First-principles data

Calculations on In3Sb2 [#164] with r2SCAN+rVV10 yield a reflectance at a wavelength of 450 nm of 68 %, a reflectance at a wavelength of 550 nm of 67 %, a reflectance at a wavelength of 633 nm of 67 % and a reflectance at a wavelength of 650 nm of 68 %.
With r2SCAN, we obtain for Ga3Sn4 [C2/m] a reflectance at a wavelength of 450 nm of 92 %, a reflectance at a wavelength of 550 nm of 91 %, a reflectance at a wavelength of 633 nm of 91 % and a reflectance at a wavelength of 650 nm of 91 %.
Calculations on BaCaPdSi3 [Fmmm] with r2SCAN yield a reflectance at a wavelength of 450 nm of 36 %, a reflectance at a wavelength of 550 nm of 35 %, a reflectance at a wavelength of 633 nm of 38 % and a reflectance at a wavelength of 650 nm of 39 %.
Calculations on Ni2FeGa [#123] with r2SCAN yield a reflectance at a wavelength of 450 nm of 61 %, a reflectance at a wavelength of 550 nm of 57 %, a reflectance at a wavelength of 633 nm of 58 % and a reflectance at a wavelength of 650 nm of 59 %.
With r2SCAN, we obtain for La2PdGa2 [#12] a reflectance at a wavelength of 450 nm of 57 %, a reflectance at a wavelength of 550 nm of 59 %, a reflectance at a wavelength of 633 nm of 57 % and a reflectance at a wavelength of 650 nm of 57 %.
With r2SCAN, we obtain for Sr3Ag9In2 [#71] a reflectance at a wavelength of 450 nm of 70 %, a reflectance at a wavelength of 550 nm of 74 %, a reflectance at a wavelength of 633 nm of 74 % and a reflectance at a wavelength of 650 nm of 75 %.
Calculations on ScAl2Ge2 [#164] with r2SCAN yield a reflectance at a wavelength of 450 nm of 48 %, a reflectance at a wavelength of 550 nm of 48 %, a reflectance at a wavelength of 633 nm of 50 % and a reflectance at a wavelength of 650 nm of 50 %.
Calculations on Sc4NiIn12 [#229] with r2SCAN yield a reflectance at a wavelength of 450 nm of 61 %, a reflectance at a wavelength of 550 nm of 62 %, a reflectance at a wavelength of 633 nm of 64 % and a reflectance at a wavelength of 650 nm of 64 %.
Calculations on VMnNiPt [#47] with r2SCAN yield a reflectance at a wavelength of 450 nm of 61 %, a reflectance at a wavelength of 550 nm of 67 %, a reflectance at a wavelength of 633 nm of 65 % and a reflectance at a wavelength of 650 nm of 64 %.
Calculations on famatinite-type Cu3AsSe4 with r2SCAN yield a reflectance at a wavelength of 450 nm of 34 %, a reflectance at a wavelength of 550 nm of 34 %, a reflectance at a wavelength of 633 nm of 33 % and a reflectance at a wavelength of 650 nm of 33 %.
With r2SCAN, we obtain for LaYPtAg [F-43m] a reflectance at a wavelength of 450 nm of 48 %, a reflectance at a wavelength of 550 nm of 36 %, a reflectance at a wavelength of 633 nm of 38 % and a reflectance at a wavelength of 650 nm of 41 %.
With r2SCAN, we obtain for Ti2RhC [R-3m] a reflectance at a wavelength of 450 nm of 50 %, a reflectance at a wavelength of 550 nm of 51 %, a reflectance at a wavelength of 633 nm of 52 % and a reflectance at a wavelength of 650 nm of 52 %.
Calculations on MgSn2Bi [#11] with r2SCAN+rVV10 yield a reflectance at a wavelength of 450 nm of 71 %, a reflectance at a wavelength of 550 nm of 76 %, a reflectance at a wavelength of 633 nm of 75 % and a reflectance at a wavelength of 650 nm of 75 %.
With r2SCAN, we obtain for ScRh3B2 [#191] a reflectance at a wavelength of 450 nm of 42 %, a reflectance at a wavelength of 550 nm of 45 %, a reflectance at a wavelength of 633 nm of 51 % and a reflectance at a wavelength of 650 nm of 52 %.
With r2SCAN, we obtain for HfTi5Ru6 [#71] a reflectance at a wavelength of 450 nm of 61 %, a reflectance at a wavelength of 550 nm of 58 %, a reflectance at a wavelength of 633 nm of 59 % and a reflectance at a wavelength of 650 nm of 58 %.
Calculations on Sc4SiSe2S [#10] with r2SCAN yield a reflectance at a wavelength of 450 nm of 30 %, a reflectance at a wavelength of 550 nm of 38 %, a reflectance at a wavelength of 633 nm of 34 % and a reflectance at a wavelength of 650 nm of 34 %.
With r2SCAN, we obtain for TiNi5Si [#123] a reflectance at a wavelength of 450 nm of 64 %, a reflectance at a wavelength of 550 nm of 66 %, a reflectance at a wavelength of 633 nm of 65 % and a reflectance at a wavelength of 650 nm of 66 %.
Calculations on Sr2RhCu [#160] with r2SCAN+rVV10 yield a reflectance at a wavelength of 450 nm of 47 %, a reflectance at a wavelength of 550 nm of 45 %, a reflectance at a wavelength of 633 nm of 45 % and a reflectance at a wavelength of 650 nm of 45 %.
Calculations on La3Ti2N6 [#139] with r2SCAN yield a reflectance at a wavelength of 450 nm of 28 %, a reflectance at a wavelength of 550 nm of 31 %, a reflectance at a wavelength of 633 nm of 32 % and a reflectance at a wavelength of 650 nm of 32 %.
With r2SCAN, we obtain for Y2PdPt3In2 [#156] a reflectance at a wavelength of 450 nm of 42 %, a reflectance at a wavelength of 550 nm of 47 %, a reflectance at a wavelength of 633 nm of 55 % and a reflectance at a wavelength of 650 nm of 57 %.
Calculations on YMnFeB2 [#119] with r2SCAN yield a reflectance at a wavelength of 450 nm of 44 %, a reflectance at a wavelength of 550 nm of 44 %, a reflectance at a wavelength of 633 nm of 49 % and a reflectance at a wavelength of 650 nm of 49 %.
With r2SCAN, we obtain for YNiGa3 [#119] a reflectance at a wavelength of 450 nm of 48 %, a reflectance at a wavelength of 550 nm of 47 %, a reflectance at a wavelength of 633 nm of 45 % and a reflectance at a wavelength of 650 nm of 45 %.
With r2SCAN, we obtain for MgAg2Ga3 [#65] a reflectance at a wavelength of 450 nm of 77 %, a reflectance at a wavelength of 550 nm of 84 %, a reflectance at a wavelength of 633 nm of 86 % and a reflectance at a wavelength of 650 nm of 87 %.
Calculations on SrAgIn3 [#107] with r2SCAN yield a reflectance at a wavelength of 450 nm of 60 %, a reflectance at a wavelength of 550 nm of 56 %, a reflectance at a wavelength of 633 nm of 61 % and a reflectance at a wavelength of 650 nm of 62 %.